DFT results

Formula; System; Functional; Remark; F 1s binding energy (referenced to the vacuum level of the adsorbate-free surface, calibrated to one measured line) [eV]
bare (100)-oriented silicon surface with asymmetric dimers in a primitive (2×2) pattern; F atom (bonded to Ta, and to Si of the surface) of intact adsorbed TaF5, surface coverage 0.85 nm⁻²; r²SCAN ΔSCF on r²SCAN+rVV10 geometries; "its lab check passed, but had no case like this; partly dissociated, with a bond stretched by over 18%"; 691.29